First-principles data

PET-OMAD-S (machine-learned potential) predicts that the (11-20) surface of TaNbN2 (P-6m2) (7.3 Å film) has a γ_surf of 2.95 J/m^2.